First-principles data

Al4Fe3Mn2 [P-3m1, No. 164] | r²SCAN | theoretical bandgap: 0.00 eV
AgAlNa2P2 [Cmce, No. 64] | DD-r2SCANH with spin-orbit coupling | theoretical bandgap: 2.13 eV
Ga9Ni2Sc3 [Immm, No. 71] | r2SCAN+rVV10 | theoretical bandgap: 0.00 eV
pyrochlore Mn2O7Tl2 | HSE | theoretical bandgap: 1.25 eV; vs experiment: optical gap = 1.6 eV (pyrochlore, 295 K, approximate, from onset of optical conductivity, reflectivity Kramers-Kronig analysis)
S8Sb14Te13 [R-3, No. 148] | HSE06 with spin-orbit coupling | theoretical bandgap: 0.19 eV
CdZnPb2As4 [I-4] | HSE | theoretical bandgap: 0.00 eV
GeLaNRu2 [Cmcm, No. 63] | r²SCAN | theoretical bandgap: 0.00 eV
Cu8Hg3WSi4Te8Se8 [C2] | r2SCAN+rVV10 | theoretical bandgap: 0.00 eV
Ag2GeSe4Sr [I222, No. 23] | HSE | theoretical bandgap: 0.79 eV
BaGe7P10 [P1, No. 1] | HSE | theoretical bandgap: 1.33 eV
GeO8Ti3 [C222, No. 21] | DD-r2SCANH with spin-orbit coupling | theoretical bandgap: 4.41 eV
Sc2Si2Tc [P4/mbm, No. 127] | r²SCAN | theoretical bandgap: 0.00 eV